Relaxed structures from a DFT study of interstitial N at the 90° Shockley partial in Ge (Fd-3m)

They can include metastable forms and reference structures, such as a clean host or a free molecule. Learned potentials proposed many of the starting structures, and made any amorphous part.

The defect in the dipole's cell (Ge576N, charge -1), relaxed in r2SCAN:
577
Lattice="19.6782 -19.7375 0.0104 21.9969 19.7375 -0.0297 0 0 16.0607" pbc="T T T"
Ge 20.498 -16.859 0.024
Ge 22.779 -16.027 0.018
Ge 15.738 -13.554 0.017
Ge 22.686 -13.573 0.01
Ge 18.056 -12.733 0.016
Ge 24.963 -12.718 0.004
Ge 11.008 -10.292 0.018
Ge 18.023 -10.265 0.01
Ge 24.925 -10.283 -0.003
Ge 20.343 -9.451 0.005
Ge 20.371 -6.989 0.003
Ge 29.526 -6.343 -0.003
Ge 15.733 -6.154 0.001
Ge 22.693 -6.17 -0.004
Ge 8.609 -6.144 0.011
Ge 8.523 -3.668 0.001
Ge 15.836 -3.685 0
Ge 22.796 -3.709 -0.005
Ge 36.262 -3.729 0.024
Ge 31.813 -3.073 -0.005
Ge 3.818 -2.88 0.027
Ge 18.21 -2.876 -0.003
Ge 18.527 -0.424 0.006
Ge 38.188 -0.421 0.048
Ge 1.12 0.413 0.047
Ge 20.864 0.417 -0.011
Ge 7.674 2.913 -0.004
Ge 21.163 2.871 -0.002
Ge 35.512 2.866 0.014
Ge 14.362 3.016 0.012
Ge 30.666 3.502 0.047
Ge 23.514 3.697 -0.004
Ge 37.825 3.714 -0.001
Ge 16.665 3.765 -0.002
Ge 30.67 6.031 0.022
Ge 16.723 6.201 -0.001
Ge 23.618 6.16 -0.004
Ge 33.006 6.94 -0.003
Ge 19.027 7.011 -0.006
Ge 25.963 6.968 0.001
Ge 25.984 9.439 -0.002
Ge 19.041 9.461 -0.001
Ge 14.449 10.264 0.01
Ge 21.346 10.286 -0.008
Ge 28.319 10.253 0.009
Ge 14.407 12.7 0.033
Ge 21.303 12.744 -0.006
Ge 28.288 12.733 -0.002
Ge 16.681 13.556 0.004
Ge 23.61 13.564 -0.007
Ge 23.509 16.025 -0.003
Ge 18.851 16.857 0.009
Ge 3.487 -0.416 0.09
Ge 7.947 0.446 0.076
Ge 35.812 0.392 0.062
Ge 13.925 0.639 0.271
Ge 11.606 0.647 1.305
N 30.66 -0.249 1.426
Ge 28.848 -0.596 1.829
Ge 11.046 2.999 1.84
Ge 12.197 -6.079 1.944
Ge 12.233 -3.575 1.876
Ge 8.716 7.059 1.934
Ge 17.043 -16.841 2.033
Ge 19.338 -16.011 2.032
Ge 19.234 -13.555 2.023
Ge 26.123 -13.534 1.998
Ge 14.549 -12.736 2.027
Ge 21.535 -12.736 2.016
Ge 14.525 -10.257 2.014
Ge 21.496 -10.281 2.011
Ge 28.373 -10.259 1.975
Ge 23.797 -9.456 2.008
Ge 30.693 -9.519 2
Ge 9.841 -9.433 2.028
Ge 16.859 -9.438 2.021
Ge 30.671 -7.107 2.003
Ge 16.884 -6.965 2.021
Ge 23.817 -7.009 2.004
Ge 9.842 -6.924 2.014
Ge 19.227 -6.16 2.014
Ge 26.123 -6.211 1.987
Ge 32.925 -6.216 2.048
Ge 26.207 -3.768 1.981
Ge 5.026 -3.69 2.038
Ge 19.332 -3.695 2.018
Ge 28.519 -3.031 1.982
Ge 21.678 -2.872 2.004
Ge 35.114 -2.89 2.036
Ge 7.349 -2.828 2.046
Ge 14.679 -2.815 1.985
Ge 34.524 -0.473 2.024
Ge 21.947 -0.416 2.011
Ge 17.494 0.423 2.035
Ge 24.305 0.41 1.965
Ge 39.357 0.432 2.005
Ge 4.262 2.883 2.019
Ge 17.725 2.88 2.009
Ge 24.669 2.859 1.995
Ge 27.071 3.644 1.987
Ge 20.048 3.708 2.006
Ge 34.293 3.674 2.027
Ge 6.508 3.762 1.982
Ge 13.276 3.894 1.993
Ge 27.139 6.123 2
Ge 34.219 6.149 2.008
Ge 20.149 6.166 2.001
Ge 13.301 6.299 2.003
Ge 29.507 6.905 2.028
Ge 15.609 7.037 2.005
Ge 22.471 6.995 2
Ge 29.515 9.415 2.012
Ge 15.605 9.466 2.01
Ge 22.498 9.458 2.001
Ge 17.895 10.293 2.002
Ge 24.821 10.279 2.002
Ge 17.846 12.74 2.003
Ge 24.789 12.746 2.003
Ge 20.137 13.564 2.002
Ge 27.111 13.578 2.004
Ge 20.029 16.017 2.001
Ge 22.312 16.85 2
Ge 22.003 19.313 2.01
Ge 32.875 -3.767 2.083
Ge 15.179 -0.385 2.082
Ge 4.662 0.432 2.097
Ge 31.955 2.803 2.092
Ge 7.078 -0.357 2.201
Ge 32.013 0.347 2.542
Ge 11.741 -0.357 3.611
Ge 11.128 -2.764 3.911
Ge 25.458 -0.432 3.932
Ge 27.829 0.354 3.868
Ge 35.855 0.405 3.916
Ge 9.888 3.849 3.862
Ge 9.875 6.271 3.918
Ge 20.511 -16.849 4.04
Ge 22.79 -16.012 4.036
Ge 15.749 -13.554 4.033
Ge 22.691 -13.561 4.025
Ge 18.065 -12.732 4.032
Ge 24.978 -12.733 4.016
Ge 11.011 -10.286 4.036
Ge 18.031 -10.267 4.025
Ge 24.938 -10.29 4.011
Ge 20.351 -9.451 4.02
Ge 27.231 -9.473 3.992
Ge 13.341 -9.414 4.014
Ge 20.382 -6.989 4.017
Ge 27.23 -7.047 4
Ge 13.352 -6.913 3.989
Ge 29.542 -6.32 4.005
Ge 22.701 -6.162 4.011
Ge 8.679 -6.053 4.033
Ge 15.715 -6.123 4.027
Ge 29.553 -3.918 4.002
Ge 22.812 -3.702 4.003
Ge 36.286 -3.731 4.023
Ge 15.789 -3.644 4.034
Ge 8.665 -3.532 4.027
Ge 3.79 -2.888 4.035
Ge 18.184 -2.86 4.027
Ge 25.141 -2.887 3.985
Ge 3.465 -0.424 4.045
Ge 38.224 -0.415 3.983
Ge 1.135 0.425 4.025
Ge 20.856 0.421 4.041
Ge 28.24 2.802 3.997
Ge 14.299 2.905 3.977
Ge 21.172 2.875 4.011
Ge 35.54 2.872 4.019
Ge 7.622 3.012 4.016
Ge 16.612 3.71 4.011
Ge 23.524 3.701 3.998
Ge 37.846 3.719 4.015
Ge 16.702 6.164 4.008
Ge 23.627 6.169 4.003
Ge 33.015 6.949 4.02
Ge 19.01 6.989 4.006
Ge 25.974 6.98 3.999
Ge 12.165 7.06 4.011
Ge 19.032 9.443 4.003
Ge 12.155 9.476 4.016
Ge 26.002 9.459 4.005
Ge 14.456 10.269 4.013
Ge 21.337 10.273 4.009
Ge 28.343 10.291 4.008
Ge 14.421 12.702 4.021
Ge 21.296 12.732 4.007
Ge 28.335 12.789 4.005
Ge 16.695 13.556 4.009
Ge 23.599 13.555 4.007
Ge 23.491 16.014 4.005
Ge 18.872 16.859 4.003
Ge 18.492 -0.407 4.09
Ge 14.038 0.444 4.062
Ge 30.696 3.54 4.095
Ge 30.675 6.058 4.059
Ge 31.771 -2.994 4.151
Ge 8.046 0.624 4.305
Ge 31.288 -0.639 4.761
Ge 10.356 0.636 5.346
Ge 28.955 -0.627 5.768
Ge 10.924 2.977 5.87
Ge 19.234 -13.559 6.042
Ge 26.124 -13.514 6.038
Ge 14.562 -12.727 6.038
Ge 21.537 -12.736 6.036
Ge 14.532 -10.25 6.02
Ge 21.499 -10.279 6.03
Ge 28.386 -10.264 5.994
Ge 23.801 -9.453 6.019
Ge 30.687 -9.468 6.028
Ge 9.837 -9.434 6.041
Ge 16.865 -9.437 6.029
Ge 16.894 -6.969 6.023
Ge 23.822 -7.004 6.019
Ge 30.681 -7.048 6.034
Ge 9.84 -6.931 6.038
Ge 19.236 -6.16 6.022
Ge 26.128 -6.198 6.008
Ge 12.189 -6.085 6.013
Ge 26.192 -3.758 6.006
Ge 5.007 -3.712 6.032
Ge 19.35 -3.699 6.018
Ge 12.218 -3.583 5.988
Ge 28.501 -3.014 5.989
Ge 21.699 -2.869 6.012
Ge 35.167 -2.9 6.034
Ge 7.309 -2.823 6.023
Ge 22.022 -0.417 6.008
Ge 34.96 -0.423 6.002
Ge 24.377 0.41 5.965
Ge 39.37 0.423 5.993
Ge 4.269 2.898 6.034
Ge 17.713 2.874 6.023
Ge 24.669 2.867 6
Ge 13.237 3.735 5.995
Ge 20.045 3.702 6.016
Ge 27.054 3.661 5.99
Ge 34.331 3.682 6.046
Ge 6.52 3.789 6.045
Ge 27.127 6.139 6.007
Ge 13.272 6.179 6
Ge 20.146 6.164 6.015
Ge 34.241 6.156 6.025
Ge 8.734 7.042 5.952
Ge 15.575 6.993 6.011
Ge 22.473 6.984 6.013
Ge 29.481 6.952 6.029
Ge 15.59 9.436 6.014
Ge 22.497 9.448 6.014
Ge 29.502 9.445 6.019
Ge 17.889 10.261 6.008
Ge 24.82 10.267 6.013
Ge 17.852 12.708 6.002
Ge 24.782 12.734 6.012
Ge 20.137 13.561 6.012
Ge 27.101 13.56 6.011
Ge 20.041 16.019 6.009
Ge 22.326 16.854 6.014
Ge 22.045 19.324 6.012
Ge 17.037 -16.85 6.056
Ge 19.335 -16.019 6.052
Ge 32.978 -6.262 6.058
Ge 32.95 -3.84 6.094
Ge 14.632 -2.812 6.067
Ge 6.796 -0.386 6.133
Ge 4.492 0.43 6.077
Ge 17.321 0.431 6.099
Ge 32.02 2.786 6.13
Ge 14.895 -0.346 6.204
Ge 32.681 0.377 6.437
Ge 10.22 -0.391 7.626
Ge 10.844 -2.802 7.919
Ge 27.927 0.338 7.863
Ge 9.89 3.835 7.911
Ge 22.7 -13.558 8.043
Ge 24.978 -12.693 8.037
Ge 11.009 -10.288 8.05
Ge 18.026 -10.263 8.042
Ge 24.951 -10.25 8.03
Ge 13.346 -9.446 8.028
Ge 20.348 -9.445 8.037
Ge 27.252 -9.433 8.001
Ge 13.378 -6.958 8.003
Ge 20.378 -6.982 8.035
Ge 27.271 -6.992 8.015
Ge 15.733 -6.153 8.032
Ge 22.702 -6.158 8.028
Ge 29.579 -6.193 8.034
Ge 8.605 -6.14 8.043
Ge 36.321 -3.789 8.01
Ge 8.519 -3.666 8.033
Ge 15.838 -3.684 8.03
Ge 22.811 -3.696 8.026
Ge 29.615 -3.745 8.04
Ge 18.214 -2.873 8.027
Ge 25.144 -2.874 8.015
Ge 18.548 -0.422 8.03
Ge 25.516 -0.428 7.951
Ge 38.347 -0.428 8.029
Ge 20.896 0.417 8.009
Ge 36.046 0.383 8.009
Ge 28.219 2.804 7.983
Ge 7.672 2.913 8.028
Ge 21.173 2.872 8.022
Ge 14.363 3.012 8.041
Ge 30.631 3.593 8.042
Ge 23.528 3.69 8.017
Ge 37.836 3.716 8.043
Ge 16.665 3.766 8.024
Ge 30.655 6.092 8.028
Ge 16.724 6.203 8.021
Ge 23.621 6.156 8.021
Ge 9.867 6.257 7.961
Ge 33.002 6.945 8.024
Ge 12.167 7.028 8.001
Ge 19.028 7.014 8.022
Ge 25.966 6.961 8.022
Ge 12.161 9.447 8.005
Ge 25.983 9.434 8.023
Ge 19.042 9.464 8.023
Ge 14.462 10.241 8.028
Ge 21.348 10.284 8.021
Ge 28.315 10.256 8.031
Ge 14.437 12.668 8.047
Ge 21.304 12.742 8.022
Ge 28.283 12.736 8.025
Ge 16.716 13.513 8.011
Ge 23.611 13.564 8.023
Ge 23.509 16.024 8.025
Ge 18.892 16.84 8.022
Ge 20.512 -16.852 8.061
Ge 22.791 -16.016 8.052
Ge 15.742 -13.556 8.051
Ge 18.06 -12.73 8.05
Ge 31.931 -2.993 8.141
Ge 3.817 -2.881 8.057
Ge 3.494 -0.416 8.127
Ge 1.134 0.418 8.088
Ge 7.939 0.445 8.11
Ge 35.536 2.827 8.055
Ge 13.92 0.637 8.301
Ge 32.515 -0.653 8.66
Ge 11.603 0.646 9.335
Ge 34.773 -0.635 9.819
Ge 12.232 -3.574 9.905
Ge 11.045 2.997 9.87
Ge 26.125 -13.532 10.028
Ge 21.54 -12.729 10.048
Ge 14.503 -10.291 10.044
Ge 21.506 -10.272 10.041
Ge 28.376 -10.256 10.004
Ge 30.689 -9.507 10.019
Ge 23.808 -9.437 10.038
Ge 30.681 -7.089 10.022
Ge 23.836 -6.985 10.034
Ge 9.84 -6.922 10.044
Ge 19.222 -6.165 10.044
Ge 26.146 -6.165 10.023
Ge 12.195 -6.078 9.974
Ge 19.333 -3.697 10.046
Ge 26.243 -3.711 10.026
Ge 35.222 -3.025 10.04
Ge 21.683 -2.87 10.033
Ge 14.679 -2.814 10.014
Ge 21.992 -0.416 10.026
Ge 28.784 -0.435 9.998
Ge 24.379 0.399 9.99
Ge 17.73 2.885 10.036
Ge 24.676 2.855 10.022
Ge 34.174 3.537 10.039
Ge 27.07 3.631 10.024
Ge 20.055 3.709 10.033
Ge 6.509 3.763 10.014
Ge 13.277 3.889 10.021
Ge 27.136 6.118 10.025
Ge 34.163 6.059 10.028
Ge 20.15 6.169 10.031
Ge 13.305 6.292 10.03
Ge 15.614 7.027 10.031
Ge 22.475 6.991 10.03
Ge 8.716 7.06 9.963
Ge 29.506 9.429 10.038
Ge 15.615 9.451 10.035
Ge 22.497 9.455 10.033
Ge 17.901 10.285 10.034
Ge 24.822 10.272 10.032
Ge 17.857 12.729 10.038
Ge 24.785 12.742 10.035
Ge 20.144 13.558 10.034
Ge 27.108 13.573 10.037
Ge 20.039 16.009 10.034
Ge 22.318 16.848 10.034
Ge 17.049 -16.85 10.07
Ge 19.342 -16.012 10.067
Ge 19.238 -13.554 10.054
Ge 14.507 -12.788 10.054
Ge 16.842 -9.458 10.051
Ge 9.837 -9.43 10.057
Ge 16.877 -6.978 10.051
Ge 32.976 -6.32 10.086
Ge 32.975 -3.909 10.123
Ge 5.02 -3.694 10.073
Ge 28.556 -2.904 10.056
Ge 7.343 -2.829 10.079
Ge 15.184 -0.384 10.106
Ge 4.653 0.43 10.139
Ge 17.5 0.426 10.055
Ge 39.369 0.423 10.06
Ge 31.711 2.776 10.109
Ge 4.264 2.883 10.053
Ge 29.493 6.928 10.054
Ge 22.013 19.311 10.056
Ge 7.071 -0.359 10.237
Ge 31.094 0.371 10.284
Ge 11.744 -0.357 11.639
Ge 11.127 -2.764 11.941
Ge 35.743 0.347 11.932
Ge 9.888 3.845 11.89
Ge 9.874 6.265 11.944
Ge 24.978 -12.732 12.045
Ge 24.939 -10.288 12.04
Ge 20.343 -9.458 12.047
Ge 27.231 -9.468 12.019
Ge 13.334 -9.422 12.041
Ge 20.377 -6.995 12.044
Ge 27.234 -7.039 12.028
Ge 13.35 -6.918 12.016
Ge 29.544 -6.304 12.021
Ge 22.697 -6.163 12.039
Ge 29.588 -3.895 12.032
Ge 22.807 -3.704 12.035
Ge 25.129 -2.876 12.029
Ge 25.425 -0.422 12.039
Ge 38.157 -0.432 12.004
Ge 35.48 2.826 12.027
Ge 14.302 2.906 12.006
Ge 21.176 2.873 12.04
Ge 7.623 3.008 12.046
Ge 16.615 3.712 12.041
Ge 23.531 3.694 12.033
Ge 37.803 3.686 12.031
Ge 16.703 6.166 12.042
Ge 23.63 6.163 12.035
Ge 32.999 6.934 12.042
Ge 19.012 6.991 12.041
Ge 25.979 6.97 12.035
Ge 12.164 7.053 12.032
Ge 19.029 9.447 12.045
Ge 12.155 9.467 12.031
Ge 26.003 9.452 12.037
Ge 14.468 10.223 12.048
Ge 21.336 10.273 12.043
Ge 28.343 10.284 12.047
Ge 21.291 12.732 12.047
Ge 28.334 12.784 12.04
Ge 23.597 13.553 12.043
Ge 23.484 16.012 12.044
Ge 18.884 16.852 12.042
Ge 20.51 -16.853 12.075
Ge 22.789 -16.014 12.069
Ge 15.727 -13.581 12.057
Ge 22.69 -13.563 12.055
Ge 18.047 -12.748 12.057
Ge 11.006 -10.296 12.058
Ge 18.022 -10.281 12.052
Ge 8.677 -6.055 12.064
Ge 15.713 -6.126 12.056
Ge 36.316 -3.767 12.085
Ge 15.789 -3.645 12.061
Ge 8.664 -3.534 12.057
Ge 31.836 -3.015 12.1
Ge 3.785 -2.891 12.073
Ge 18.184 -2.86 12.053
Ge 3.449 -0.427 12.091
Ge 18.497 -0.406 12.107
Ge 27.788 0.33 12.097
Ge 1.112 0.418 12.084
Ge 14.042 0.444 12.088
Ge 20.866 0.418 12.053
Ge 28.177 2.789 12.07
Ge 30.596 3.596 12.137
Ge 30.646 6.09 12.091
Ge 14.446 12.638 12.068
Ge 16.706 13.527 12.056
Ge 8.049 0.621 12.335
Ge 31.304 -0.647 12.48
Ge 10.361 0.636 13.375
Ge 10.926 2.977 13.9
Ge 14.529 -10.254 14.046
Ge 28.378 -10.279 14.017
Ge 23.793 -9.462 14.046
Ge 30.682 -9.496 14.042
Ge 30.667 -7.085 14.042
Ge 23.813 -7.012 14.046
Ge 26.116 -6.203 14.034
Ge 12.19 -6.087 14.041
Ge 26.189 -3.761 14.034
Ge 19.341 -3.703 14.047
Ge 12.219 -3.584 14.016
Ge 28.507 -3.065 14.041
Ge 21.687 -2.874 14.043
Ge 29.142 -0.708 13.976
Ge 21.973 -0.42 14.05
Ge 24.301 0.413 14.028
Ge 13.238 3.737 14.023
Ge 20.046 3.699 14.046
Ge 13.271 6.182 14.029
Ge 20.147 6.162 14.047
Ge 34.233 6.158 14.047
Ge 8.73 7.03 13.978
Ge 22.474 6.983 14.044
Ge 22.497 9.447 14.047
Ge 24.821 10.263 14.046
Ge 24.782 12.731 14.045
Ge 27.102 13.556 14.045
Ge 17.01 -16.86 14.076
Ge 19.315 -16.031 14.075
Ge 19.222 -13.569 14.068
Ge 26.12 -13.522 14.066
Ge 14.555 -12.731 14.062
Ge 21.526 -12.746 14.063
Ge 21.49 -10.288 14.057
Ge 9.837 -9.441 14.069
Ge 16.861 -9.441 14.056
Ge 16.891 -6.973 14.051
Ge 9.841 -6.936 14.066
Ge 32.965 -6.305 14.068
Ge 19.232 -6.165 14.05
Ge 32.925 -3.898 14.074
Ge 5.007 -3.715 14.065
Ge 35.126 -2.928 14.067
Ge 7.31 -2.826 14.054
Ge 14.633 -2.812 14.095
Ge 34.844 -0.464 14.058
Ge 4.496 0.427 14.109
Ge 17.325 0.43 14.122
Ge 39.26 0.405 14.053
Ge 31.982 2.82 14.095
Ge 4.268 2.893 14.064
Ge 17.713 2.875 14.054
Ge 24.655 2.864 14.052
Ge 27.04 3.666 14.065
Ge 34.304 3.688 14.057
Ge 6.518 3.783 14.073
Ge 27.123 6.138 14.057
Ge 29.482 6.938 14.09
Ge 15.576 6.99 14.052
Ge 15.589 9.431 14.066
Ge 29.504 9.433 14.065
Ge 17.884 10.267 14.056
Ge 17.842 12.718 14.066
Ge 20.128 13.566 14.054
Ge 20.027 16.026 14.063
Ge 22.313 16.853 14.057
Ge 21.976 19.316 14.06
Ge 6.8 -0.388 14.164
Ge 14.898 -0.345 14.23
Ge 32.579 0.426 14.243
Ge 31.093 -0.767 15.743
Ge 10.226 -0.391 15.654
Ge 10.848 -2.803 15.948
Ge 27.788 0.296 15.876
Ge 9.891 3.836 15.941
Ge 27.222 -9.486 16.026
Ge 27.218 -7.063 16.036
Ge 13.377 -6.959 16.031
Ge 29.565 -3.949 16.049
Ge 25.119 -2.888 16.043
Ge 25.414 -0.434 16.015
Ge 28.211 2.753 16.042
Ge 9.866 6.258 15.991
Ge 12.166 7.03 16.031
Ge 12.155 9.45 16.034
Ge 13.347 -9.446 16.057
